Computed values

crystal & space group & case & theory & result \\
\hline
LaYGa2Al2 & P-3m1, #164 & neutral La-site vacancy, 24-atom simulation cell & DFT (LDA) & density of states within about 0.4 eV of the Fermi level 0.595 states/eV per atom \\
U2Co3Si & P63/mmc & - & DFT (LDA) & density of states within about 0.4 eV of the Fermi level 1.534 states/eV per atom; largest spin moment on one atom 0.000 μB \\
SrAg6Zn6 & C2/m, #12 & - & DFT-PBEsol & density of states within about 0.4 eV of the Fermi level 0.327 states/eV per atom \\
V5BGe3 & P63/mcm, #193 & C-for-B substitution, substituted fraction x = 1/4 & hybrid DFT (HSE06) & density of states within about 0.4 eV of the Fermi level 0.517 states/eV per atom \\
Ta3MoGa2C2 & P3m1, #156 & Ge-for-Ga substitution (next to 6 Ga and 6 Ta), substituted fraction x = 1/8 & HSEsol & density of states within about 0.4 eV of the Fermi level 0.324 states/eV per atom \\
InGa3N3As & Cm, #8 & - & DFT (LDA) & density of states within about 0.4 eV of the Fermi level 0.067 states/eV per atom \\
NbMo5PtAg & Pmm2, #25 & neutral Mo-site vacancy (site 3 of 3), 32-atom simulation cell & DFT-PBEsol & density of states within about 0.4 eV of the Fermi level 0.958 states/eV per atom \\
Ni2B & I4/mcm, #140 & Al-for-B substitution, 6.25% Al substitution & DFT-PBEsol & density of states within about 0.4 eV of the Fermi level 0.663 states/eV per atom \\
V7Mo & R-3m, #166 & - & DFT-PBEsol & density of states within about 0.4 eV of the Fermi level 1.445 states/eV per atom \\
MgPd7Te2 & Fmmm, #69 & I-for-Te substitution, substituted fraction x = 1/6 & GAM & density of states within about 0.4 eV of the Fermi level 0.489 states/eV per atom \\
Hf2Zr2Zn2In5 & Pm, #6 & - & LDA (VWN) & density of states within about 0.4 eV of the Fermi level 0.471 states/eV per atom \\
purple plague (AuAl2) & Fm-3m & Sn substituting for Al, 1 in 16 & DFT-PBEsol & density of states within about 0.4 eV of the Fermi level 0.275 states/eV per atom \\
Ca6Pt5Au & Immm & - & HISS & density of states within about 0.4 eV of the Fermi level 0.182 states/eV per atom \\
MoVS3Se & - & ultrathin sheet & LDA+SOC & density of states within about 0.4 eV of the Fermi level 0.586 states/eV per atom \\
Zr6FeSn2 & P-62m, #189 & neutral native Sn interstitial, 27-atom simulation cell & DFT (r2SCAN) & density of states within about 0.4 eV of the Fermi level 0.806 states/eV per atom \\
Mg3RhPt2 & P-3m1, #164 & - & DFT-PBEsol & density of states within about 0.4 eV of the Fermi level 0.244 states/eV per atom; shear modulus (Hill average) 65.58 GPa; Young's modulus (Hill average) 169.2 GPa; elastic constant C11 235.7 GPa; elastic constant C12 91.61 GPa; elastic constant C13 75.06 GPa \\